First-principles data

With SG4, we obtain for a neutral Ca monovacancy in Ca2Y3S6 [No. 12] (supercell size: 33 atoms, reference: pure elements) (remark: doubtful: it includes the strain energy of another functional's geometry) a formation energy of 2.5 eV.
Calculations on a neutral Ga-on-Al antisite in EuGa2Al2 [I4/mmm] (25-atom cell, from the pure elements) with PET-OMat-S (machine-learned potential) yield a formation energy of 0.0 eV.
With r²SCAN, we obtain for a neutral N vacancy (next to 3 Ga and 3 In) in In3GaN4 [R-3m] (32-atom cell, from the pure elements) (remark: doubtful) a formation energy of 1.8 eV.
With r²SCAN, we obtain for a neutral Ti interstitial in HfTi5AlC3 [No. 160] (supercell size: 40 atoms, reference: pure elements) a formation energy of 4.1 eV.